Crystal, Space group, System, Method, Remark, Result
Ti adatom on Al-terminated Al3Ti(110), -, -, r2SCAN+rVV10//rev-vdW-DF2, the same calculation in rev-vdW-DF2 missed its lab check, formation energy (against Ti(s)) 0.58 eV
SiHF2(ads) on CoSi2(111) with Si termination, -, -, rev-vdW-DF2, -, shortest bond from adsorbate Si to surface Co 2.32 Å; shortest bond from adsorbate Si to surface Si 2.88 Å; F-Si bond length within the adsorbate 1.62 Å; Si-H bond length within the adsorbate 1.50 Å
interstitial O in non-crystalline InGaZnO4, -, "at a site where it rests at charge 0 as a peroxide ion, with O bonded to Ga at 1.94 Å, In at 2.21 Å, and O bonded to In at 2.10 Å, Zn at 2.17 Å, Fermi level at the conduction band minimum, against ½O2", HSE06 (relaxed in HSE06), "a learned potential made the glass; not checked against measurements, and a related check on crystals missed; one site in one model", formation energy (charge 0) 0.99 eV; formation energy (charge -1) 0.00 eV; formation energy (charge -2) -1.58 eV
gaseous AlMe(tBu), -, name: (tert-butyl)(methyl)aluminium, ωB97M-V without VV10//ωB97X-D3(BJ), not checked against measurements, mean static electronic polarizability 16.1 Å³
single gas-phase pair of neutral Cd and Hg atoms, -, "lowest potential curve found, separated-atom asymptote set to zero", scalar-relativistic ωB97M-V, not checked against measurements, interaction energy (1.5 Å apart) 41.62 eV; interaction energy (1.6 Å apart) 27.60 eV; interaction energy (1.8 Å apart) 12.23 eV; interaction energy (2 Å apart) 5.467 eV; interaction energy (2.2 Å apart) 2.458 eV; interaction energy (2.4 Å apart) 1.100 eV
aqueous species B(C4H4O6)(OH)2⁻, -, "tetrahedral, singlet, ligand bound by 1 alcohol O and 1 carboxyl O, protonated at alcohol O and carboxyl O; ligand, in any protonation state: L-tartrate", ωB97M-V/SMD//B3LYP-D4 with no outer waters, -, HOMO energy -9.858 eV; LUMO energy (may be a diffuse state) 0.779 eV; continuum solvation energy -243.1 kJ/mol; dipole moment (about the center of mass) 5.23 D
AlH2Cp adsorbed on Al/Ir-terminated IrAl(110), -, -, detailed balance with unit sticking on r2SCAN+rVV10//rev-vdW-DF2, the same calculation in rev-vdW-DF2 missed its lab check on binding energies; a bond is so stretched that an adsorbate may be little more than its pieces, log10 of the desorption rate constant in s⁻¹ (200 °C) -30.2; log10 of the desorption rate constant in s⁻¹ (300 °C) -21.5; log10 of the desorption rate constant in s⁻¹ (400 °C) -15.5
Si-O bond breaking by NH2O⁻(aq) in SiO2 modeled as a Si(OSiH3)2F-OSiH3 cluster, -, "1 M etchant, 3 more waters treated explicitly, associative channel, distinct from the lowest-lying path found", r2SCAN-D4/SMD//B3LYP-D4, this method missed its lab check, Gibbs energy barrier at 25 °C (largest rise from the reactants or any minimum reached first) 51.2 kJ/mol
Ni5Al3, Cmmm, with the a axis shorter than b, RPBE, not checked against measurements, "product ρλ of resistivity and mean free path (constant mean free path, along a) 11.6 ×10⁻¹⁶ Ω m²; product ρλ of resistivity and mean free path (constant mean free path, along b) 17.5 ×10⁻¹⁶ Ω m²; product ρλ of resistivity and mean free path (constant mean free path, along c) 11.3 ×10⁻¹⁶ Ω m²; product ρλ of resistivity and mean free path (constant mean free path, averaged over directions) 12.9 ×10⁻¹⁶ Ω m²"
adsorbate-free Ta(110) surface, -, "ordered monolayer of the carboxylic acid C13H26O2 (R-COOH → RCOO* + ½ H2, R = dodecyl)", BEEF-vdW on rev-vdW-DF2 geometries, "this kind of calculation missed its lab check; at one density or more, a carboxylate has bent over, and binds through its carbon too", "packing density with the lowest energy per molecule (out of 3.72, 4.35 and 5.21) 3.72 molecules/nm²"
OH⁻-induced rupture of the Si–C bond of Si(OH)3-CH2SiH3 (a molecular model of SiC or SiCO) in aqueous media, -, "3 added explicit waters, c(etchant) = 1 mol/L, along the associative path", r2SCAN-D4/SMD//B3LYP-D4, this method missed its lab check, "Gibbs energy barrier at 25 °C (largest rise from the reactants or any minimum reached first) 100.1 kJ/mol; log10 of the Eyring rate per bond in s⁻¹ (25 °C, 1 mol/L of etchant) -4.7"
CH3CH2C(C)O* + O* → CH3CHC(C)O* + OH* on Ru(10-15), -, -, RPBE//rev-vdW-DF2, not checked against measurements, reaction energy (each species adsorbed separately) -0.06 eV